Computed values

PBEsol gives LaLuAl2O6 in P4/mmm (at 7.5 GPa) (remark: doubtful) a directional harmonic mean hole mass ⟨1/mh*⟩⁻¹ of 0.850 m₀.

PBE gives Pb2BiNbO6 in Amm2, no. 38 (uniaxial strain ε = -1% along [001]) (remark: doubtful: the k-points may have missed a band edge, or a crossing of bands) a directional harmonic mean hole mass ⟨1/mh*⟩⁻¹ of 1.053 m₀.

rVV10 gives MgSnS2 in P4/nmm, no. 129 a directional harmonic mean hole mass ⟨1/mh*⟩⁻¹ of 1.139 m₀.

PBEsol predicts that Li2SrSnS4 in I-42m, no. 121 (+2.4% strain along the [100] axis, no transverse cell relaxation) has a directional harmonic mean hole mass ⟨1/mh*⟩⁻¹ of 0.775 m₀, an elastic strain energy of 3.138 meV per atom and an applied uniaxial stress (σ > 0 for tension) of 1.881 GPa.

PBEsol gives ScLuSi2O7 in C2, no. 5 a directional harmonic mean hole mass ⟨1/mh*⟩⁻¹ of 3.045 m₀.

r2SCAN gives HfSiO4 in F-43m (remark: doubtful) a directional harmonic mean hole mass ⟨1/mh*⟩⁻¹ of 1.957 m₀.

r2SCAN predicts that anatase hafnium dioxide in I41/amd, no. 141 (at a pressure of 9 GPa) (remark: doubtful) has a directional harmonic mean hole mass ⟨1/mh*⟩⁻¹ of 0.979 m₀.

PBE+D3 predicts that Sn3SiC4 in P-43m, no. 215 (+1.6% equibiaxial strain in (001)) has a directional harmonic mean hole mass ⟨1/mh*⟩⁻¹ of 0.515 m₀, an elastic strain energy of 5.825 meV per atom and an average in-plane normal stress (+ tensile, − compressive) of 3.866 GPa.

PBEsol gives PNbS4 in Cm, no. 8 a directional harmonic mean hole mass ⟨1/mh*⟩⁻¹ of 0.636 m₀.

LDA (VWN) predicts that GeSiS4 in I-4, no. 82 has a directional harmonic mean hole mass ⟨1/mh*⟩⁻¹ of 1.233 m₀.

GLLB-SC gives silicon dioxide in Ama2, no. 40 (+2% biaxial strain in (100), no Poisson relaxation) (remark: doubtful) a directional harmonic mean hole mass ⟨1/mh*⟩⁻¹ of 4.928 m₀.

PBE+D3(BJ) predicts that Cd6S5Se in P3m1, no. 156 has a directional harmonic mean hole mass ⟨1/mh*⟩⁻¹ of 0.353 m₀.

PBEsol predicts that Ga2PAs in Cm, no. 8 (-2% equibiaxial strain in (100)) has a directional harmonic mean hole mass ⟨1/mh*⟩⁻¹ of 0.167 m₀, an elastic strain energy of 9.490 meV per atom and an average in-plane normal stress (+ tensile, − compressive) of -3.497 GPa.

r2SCAN predicts that orthorhombic KCNS (remark: doubtful) has a directional harmonic mean hole mass ⟨1/mh*⟩⁻¹ of 1.477 m₀.

PBE+U predicts that Cu2GaScO4 in P-3m1, no. 164 has a directional harmonic mean hole mass ⟨1/mh*⟩⁻¹ of 2.255 m₀.

PBEsol+D3(BJ) predicts that Ca2SrP2O8 in R-3m, no. 166 (uniaxial strain ε = +1.2% along [0001]) (remark: doubtful) has a directional harmonic mean hole mass ⟨1/mh*⟩⁻¹ of 1.503 m₀.